First-principles data

r²SCAN with HSE06 band edges run on CaZrV2O8 (space group I-4m2), Ho on Ca's site (remark: further charges may be stable; 4f levels left out) finished: transition level above valence band (+1/0) = 3.51 eV, transition level below conduction band (+1/0) = 0.47 eV
HSE06 run on tetragonal BaZrN2 (space group #129), Nb substitutional on Zr (NbZr) finished: transition level above valence band (+1/0) = 2.07 eV, transition level below conduction band (+1/0) = 0.00 eV
PBE0 run on InGaZnO4 (space group P2/m), Al on Ga's site next to interstitial F, an ordered alloy (remark: Al_Ga–F_i can rearrange into a lower defect) finished: transition level above valence band (0/-1) = 1.36 eV
r2SCAN run on theta-Al2O3 (space group C2/m), Mg on Al's site next to a vacancy of Al (remark: Mg_Al–v_Al(-3) may not be converged; Mg_Al–v_Al(-4) may not be converged; Mg_Al–v_Al can rearrange into a lower defect) finished: transition level above valence band (-3/-4) = 1.96 eV
r²SCAN with HSE06 band edges run on bixbyite indium sesquioxide, Li substitutional on In (LiIn), Wyckoff position 24d at (0.28, 0, 0.25) finished: transition level above valence band (0/-2) = 1.64 eV, transition level below conduction band (0/-2) = 0.96 eV
HSE06 run on orthorhombic Ga2Al2As2O9 (space group #55), missing O atom (VO), on the 2c site with fractional coordinates (0, 0.5, 0) finished: transition level above valence band (+2/0) = 2.27 eV, transition level below conduction band (+2/0) = 2.73 eV, transition level above valence band (0/-1) = 4.52 eV, transition level below conduction band (0/-1) = 0.48 eV, transition level above valence band (-1/-2) = 4.57 eV, transition level below conduction band (-1/-2) = 0.42 eV
r²SCAN with HSE06 band edges run on β-tantalum oxide nitride, native Ta interstitial (Ta_i) (remark: further charges may be stable) finished: transition level above valence band (+2/+1) = 2.23 eV, transition level below conduction band (+2/+1) = 0.90 eV
PBE0 run on monoclinic zirconium oxide (space group #14), Si substitutional on Zr (SiZr) (remark: some electrons of Si_Zr(-2) may be the host's own) finished: transition level above valence band (-1/-2) = 5.23 eV
r²SCAN with HSE06 band edges run on WO3 (space group Pbcn), W vacancy (remark: further charges may be stable) finished: transition level above valence band (-2/-6) = 2.24 eV, transition level below conduction band (-2/-6) = 0.64 eV
HSE06 run on chalcopyrite CuAlS2 (space group I-42d), F on S's site finished: transition level above valence band (+1/-1) = 2.14 eV, transition level below conduction band (+1/-1) = 1.02 eV
r²SCAN with HSE06 band edges run on ScAlCO (space group P63mc), Mg on Al's site (remark: further charges may be stable) finished: transition level above valence band (0/-1) = 0.29 eV, transition level below conduction band (0/-1) = 1.89 eV
DD-RSH-CAM run on tetragonal lithium calcium germanate (space group #121), missing O atom (VO) (remark: further charges may be stable) finished: transition level above valence band (+2/+1) = 3.84 eV, transition level below conduction band (+2/+1) = 4.35 eV, transition level above valence band (+1/0) = 3.99 eV, transition level below conduction band (+1/0) = 4.20 eV
r²SCAN with HSE06 band edges run on AgScSe2 (space group P-3m1), Br on Se's site finished: transition level above valence band (+1/0) = 1.50 eV, transition level below conduction band (+1/0) = 0.02 eV
r2SCAN run on wurtzite zinc monoxide, In substitutional on Zn adjacent to an Ag substitutional on Zn (InZn–AgZn) finished: transition level above valence band (+1/0) = 0.15 eV
DD-RSH-CAM run on monoclinic Sb2AsS2 (space group #12), H in an interstitial position (H_i) finished: transition level above valence band (+1/0) = 0.55 eV, transition level below conduction band (+1/0) = 0.00 eV
HSE06 run on monoclinic hafnium dioxide, Nb substitutional on Hf adjacent to a C substitutional on O (NbHf–CO) (remark: C_O–Nb_Hf(+5) may not be converged) finished: transition level above valence band (+5/+4) = 2.16 eV, transition level below conduction band (+5/+4) = 3.53 eV